When NbSbP2O10 (space group P4mm, tetragonal) (-1.6% biaxial strain parallel to (001)) is calculated with r²SCAN, the energy relative to the unstrained cell is 7.689 meV/atom and the mean in-plane stress, positive in tension is -6.717 GPa.
When ordered Hg0.25Zn0.75Se0.5Te0.5 (space group R3m, rhombohedral) (uniaxial [1-100] strain of +2%, laterally clamped) is calculated with r²SCAN, the energy relative to the unstrained cell is 2.730 meV/atom and the uniaxial stress, positive in tension is 1.578 GPa.